compound & symmetry & case & experimental value & method & remark & result \\
\hline
ferroelectric orthorhombic HfO2 & - & (1 0 0) surface, film thickness 10.4 Å & - & LDA & doubtful: it includes the strain energy of another functional's geometry & surface energy γ 2.04 J m-2 \\
h-MgO & P63/mmc & (10-10) surface, 12.1 Å film & MgO (Fm-3m): ionisation energy 6.7 eV (MIES) & RPBE & - & ionization energy 5.06 eV \\
TiSiO4 & Cmmm & (100) surface, 12.5 Å film & - & SevenNet-l3i5 (machine-learned potential) & - & surface energy γ 0.61 J m-2 \\
MnGe & P213 & (001) surface, 9.2 Å film & - & RPBE & - & average DOS within approximately ±0.2 eV of the Fermi level 0.637 states/eV per atom; spin polarization near the Fermi level -5.25 %; maximum site-projected spin moment 2.804 μB \\
orthorhombic MgSiN2 & Pna2_1, #33 & - & - & PBE & - & ΔHf -1.17 eV atom⁻¹ \\
rock-salt ScSe & Fm-3m, #225 & (0 0 1) surface, film thickness 8.1 Å & - & PBE & - & calculated band-gap energy 0.00 eV \\
body-centered cubic K & - & (1 1 0) surface, film thickness 11.2 Å & - & r²SCAN & - & average DOS within approximately ±0.2 eV of the Fermi level 0.842 states/eV per atom \\
HfTi3N2 & Amm2, #38 & - & - & PBEsol & - & average DOS within approximately ±0.2 eV of the Fermi level 0.474 states/eV per atom \\